Simulation summary

| crystal | symmetry | case | method | remark | solution energy referenced to the solute's elemental chemical potential [eV] |
|---|---|---|---|---|---|
| cubic titanium trialuminide | - | dilute As dopant | DFT (r2SCAN) | it replaces Ti; with a chemical potential of -1.63 eV for the replaced atom | 0.82 |
| Zr5SiSb3 | P63/mcm | dilute As solute | DFT (r2SCAN) | it replaces Si; with a chemical potential of -1.56 eV for the replaced atom | -2.02 |
| L10 PtCo | - | dilute Ru dopant | DFT (r2SCAN) | it replaces Co; with a chemical potential of -0.1 eV for the replaced atom | 0.50 |
| ruthenium dioxide | P42/mnm, tetragonal | dilute tantalum-on-ruthenium substitution (Ta_Ru) | DFT (r2SCAN) | with a chemical potential of -1.38 eV for the replaced atom | -7.47 |